Formula & Symmetry & Functional & Result \\
\hline
BaZnSbH & P3m1 & r2SCAN+SOC & valence-band ΔSO 0.50 eV; spin-orbit-induced spin splitting in the valence band 0.00 meV; spin splitting of the conduction band 7 meV; coefficient α of the linear-in-k spin splitting in the conduction band 0.42 eV Å \\
Cs2PtF6 & Fm-3m & r2SCAN+SOC & valence-band ΔSO 0.60 eV; spin-orbit-induced spin splitting in the valence band 0.00 meV; valence-band spin-splitting coefficient α 0.00 eV Å; spin splitting of the conduction band 0.00 meV; coefficient α of the linear-in-k spin splitting in the conduction band 0.00 eV Å \\
Cu2ZnSiTe2S2 & C2 & r2SCAN+SOC & valence-band ΔSO 0.23 eV; spin-orbit-induced spin splitting in the valence band 33 meV; valence-band spin-splitting coefficient α 0.32 eV Å; spin splitting of the conduction band 0.00 meV; coefficient α of the linear-in-k spin splitting in the conduction band 0.27 eV Å \\
In4As3P & Pmm2 & r2SCAN+SOC & valence-band ΔSO 0.28 eV; spin-orbit-induced spin splitting in the valence band 0.00 meV; spin splitting of the conduction band 0.00 meV \\